DFT results

Task: estimate the hybrid DFT (HSE06) result for a Si vacancy near the interface of Si4O5N2 on Si(001) (3.3 Å into the Si from interface 2, at a site bonded to 4 Si) (remark: one site in one model; a metastable level; includes a wider rearrangement of the stack; the carrier is trapped on other atoms nearby; its rebonding leaves an atom further out short of a bond; not converged with the cell's size; a broken-symmetry spin state; this method missed its lab check).
Answer: transition level above valence band of Si (0/-1) 1.13 eV, transition level below conduction band of Si (0/-1) -0.01 eV, transition level above valence band of amorphous Si4O5N2 (0/-1) 3.34 eV, transition level below conduction band of amorphous Si4O5N2 (0/-1) 2.67 eV, transition level above valence band of Si (-1/-2) 1.11 eV and transition level below conduction band of Si (-1/-2) 0.01 eV

Task: estimate the DFT (r2SCAN) result for B_Si–H complex near the SiO₂/Si(001) interface (model 3) (3.5 angstroms inside the silicon from interface 1) (remark: one site in one model; one charge is only metastable; its depth differs with its charge; the same calculation in HSE06 missed its lab check).
Answer: transition level above valence band of Si (-1/-2) 1.19 eV

Task: estimate the HISS result for O_i close to the Si(001)–HfO₂ boundary (lower Si(001)/HfO₂ interface 2, 0.6 Å into the Si, charge +2 bonded to 2 Si, charge 0 bonded to 2 Si) (remark: one site in one model; a metastable level in HSE06; the same calculation in HSE06 missed its lab check).
Answer: transition level above valence band of Si (+2/+1) 1.24 eV

Task: estimate the TASK result for V_O near the interfaces of a Hf₀.₅Zr₀.₅O₂/SiO₂ bilayer on Si(001) (1.1 Å into the amorphous Hf0.5Zr0.5O2 from interface 2, the first interface of SiO2 with Hf0.5Zr0.5O2, at a site bonded to 1 Hf + 2 Zr) (remark: one site in one model; a metastable level in HSE06; the same calculation in HSE06 missed its lab check).
Answer: transition level above valence band of Si (+1/0) 0.76 eV

Q: What does TASK give for Si on Al's site near the interface of Al2O3 on Si(001) (1.6 Å deep in a-Al₂O₃ on the lower Si(001) face, interface 2, 4 O neighbours) (remark: one site in one model; one charge is only metastable; the same calculation in HSE06 missed its lab check)?
A: The transition level above valence band of Si (+1/-1) is 1.18 eV.

Q: What does hybrid DFT (HSE06) give for V_Si + 4 H near the Si₃N₄/Si(001) interface (1.2 angstroms inside the silicon from interface 1) (remark: one site in one model; one charge is only metastable; this method missed its lab check)?
A: The transition level above valence band of Si (+1/0) is -0.27 eV.

Task: estimate the DFT (r2SCAN) result for a Si vacancy near the interface in a ZrO₂/SiO₂/Si(001) stack (at a depth of 1.7 Å in the Si from interface 1, between its upper (001) surface and SiO₂, site bound to 4 Si) (remark: one site in one model; one charge is only metastable; a nearby site is lower; a lower state of another sort isn't counted; includes a wider rearrangement of the stack; not converged with the cell's size; the same calculation in HSE06 missed its lab check).
Answer: transition level above valence band of Si (-1/-2) 1.40 eV

Q: What does HISS give for interstitial H near the interface of HfSiO4 on Si(001) (0.2 Å into the amorphous HfSiO4 from interface 1, the upper (001) face of Si against HfSiO4, bonded to 1 Si at charge +1, bonded to 1 Si at charge -1) (remark: one site in one model; one charge is only metastable; its rebonding leaves an atom further out short of a bond; not converged with the cell's size; the same calculation in HSE06 missed its lab check)?
A: The transition level above valence band of Si (+1/0) is 2.31 eV.

Task: estimate the DFT (r2SCAN) result for a near-interfacial V_Si center in a Si₂N₂O-on-Si(001) stack (d = 7.8 Å into Si from interface 1, 4 bonded Si neighbours) (remark: one site in one model; a nearby site is lower; a lower state of another sort isn't counted; the same calculation in HSE06 missed its lab check).
Answer: transition level above valence band of Si (0/-1) 0.51 eV